First-principles data

Within rigid-ion Morse (force field), SnZrGeSiO$_8$ [P-1] (remark: doubtful: the cell and its end members may not have kept one structure) is found to have an energy of mixing ΔE$_{mix}$ (reference states: SnGe$_2$SiO$_8$ and Zr$_2$SnSiO$_8$, both in space group P-1) of 1.125 meV atom⁻¹.